Au3Cu3Sn5Bi in P3m1 (ε_biax = +0.8% in the (0001) plane) was studied in r2SCAN, where its relative change in the (0001) interplanar spacing equals -0.548 %.
Within PBE, wurtzite gallium(III) nitride (ε_biax = +4.5% in the (0001) plane) is found to have a relative change in the (0001) interplanar spacing of -1.924 %.
Within PBEsol, LaGa2 in P6/mmm (ε_biax = +1.5% in the (0001) plane) is found to have a relative change in the (0001) interplanar spacing of -1.171 %.
2H delafossite copper(I) gallium oxide (ε_biax = -1.5% in the (0001) plane) was studied in PBE, where its relative change in the (0001) interplanar spacing equals 0.616 %.
CuZn in R-3m (+0.75% biaxial strain in the (0001) plane) was studied in PBEsol, where its relative change in the (0001) interplanar spacing equals -0.448 %.
Within PBEsol, alpha-germanium monotelluride (ε_biax = +1.5% in the (0001) plane) is found to have a relative change in the (0001) interplanar spacing of -1.363 %.
ordered Mg0.5Zn0.5O in P3m1 (ε_biax = -1.5% in the (0001) plane) was studied in PBEsol, where its relative change in the (0001) interplanar spacing equals 1.661 %.
Within PBE, MnFe2Ni9 in P-3m1 (+3% biaxial strain in the (0001) plane) is found to have a relative change in the (0001) interplanar spacing of -1.642 %.
Sn2Si3CGe4 in R3m (-1.5% biaxial strain in the (0001) plane) was studied in PBE, where its relative change in the (0001) interplanar spacing equals 0.697 %.
Within PBE, hexagonal tungsten mononitride in P-6m2 (ε_biax = +1.2% in the (0001) plane) is found to have a relative change in the (0001) interplanar spacing of -0.910 %.
beta-titanium(III) bromide in P6_3/mcm (ε_biax = +1.2% in the (0001) plane) was studied in PBE+D3(BJ), where its relative change in the (0001) interplanar spacing equals -0.166 %.
Within rev-vdW-DF2, SnHfO3 in R-3 (-3% biaxial strain in the (0001) plane) is found to have a relative change in the (0001) interplanar spacing of 3.442 %.
Within PBEsol, PbSi3Ge4 in P3m1 (ε_biax = -4.5% in the (0001) plane) is found to have a relative change in the (0001) interplanar spacing of 3.460 %.
ordered W0.5Mo0.5N in P-3m1 (ε_biax = -1% in the (0001) plane) was studied in PBEsol, where its relative change in the (0001) interplanar spacing equals 0.642 %.
Ga3PAs2 in P3m1 (ε_biax = -1.5% in the (0001) plane) was studied in PBE, where its relative change in the (0001) interplanar spacing equals 0.635 %.
Within LDA, NiAs-type titanium(II) sulfide (ε_biax = +0.75% in the (0001) plane) is found to have a relative change in the (0001) interplanar spacing of -0.526 %.
Sc2AlGaO6 in R3 (ε_biax = -1.2% in the (0001) plane) was studied in PBEsol, where its relative change in the (0001) interplanar spacing equals 1.060 %.
PtAu in R-3m (ε_biax = -1.6% in the (0001) plane) was studied in PBEsol, where its relative change in the (0001) interplanar spacing equals 2.024 %.
Within r2SCAN, ordered PbGe2.5Si2.5 in P3m1 (ε_biax = -1.6% in the (0001) plane) is found to have a relative change in the (0001) interplanar spacing of 0.926 %.
Within PBEsol, Ti5CN4 in R-3m (ε_biax = -1% in the (0001) plane) is found to have a relative change in the (0001) interplanar spacing of 0.664 %.
AlGaO3 in R-3 (ε_biax = +3% in the (0001) plane) was studied in PBEsol, where its relative change in the (0001) interplanar spacing equals -1.809 %.
Within rev-vdW-DF2, WMoSeTe3 in P3m1 (ε_biax = +1% in the (0001) plane) is found to have a relative change in the (0001) interplanar spacing of -0.490 %.
V2RuCoSi2 in R-3m (ε_biax = -1.5% in the (0001) plane) was studied in PBEsol, where its relative change in the (0001) interplanar spacing equals 1.763 %.
TaNbC2 in P-6m2 (+0.8% biaxial strain in the (0001) plane) was studied in PBE, where its relative change in the (0001) interplanar spacing equals -0.260 %.
ordered AlP0.2As0.8 in R3m (ε_biax = +2% in the (0001) plane) was studied in PBE, where its relative change in the (0001) interplanar spacing equals -0.948 %.
Within r2SCAN, molybdenum mononitride (MoN) in P6_3/mmc (ε_biax = -0.8% in the (0001) plane) is found to have a relative change in the (0001) interplanar spacing of 0.465 %.
BaCaSb4O12 in P-31m (+1.6% biaxial strain in the (0001) plane) was studied in PBEsol, where its relative change in the (0001) interplanar spacing equals -1.597 %.
ordered ZnS0.5Se0.5 in P3m1 (ε_biax = -1.5% in the (0001) plane) was studied in PBE, where its relative change in the (0001) interplanar spacing equals 0.858 %.
ordered Sn0.25Si0.75O2 in P3 (ε_biax = +3% in the (0001) plane) was studied in PBEsol, where its relative change in the (0001) interplanar spacing equals -1.069 %.
Ba2H3NO6 in P-62m (ε_biax = +1.2% in the (0001) plane) was studied in PBEsol, where its relative change in the (0001) interplanar spacing equals -0.742 %.
Zr5C2N3 in R-3m (ε_biax = -1.2% in the (0001) plane) was studied in PBEsol, where its relative change in the (0001) interplanar spacing equals 0.793 %.
Within LDA, Sc2In2GaN5 in R3m (ε_biax = +0.75% in the (0001) plane) is found to have a relative change in the (0001) interplanar spacing of -0.416 %.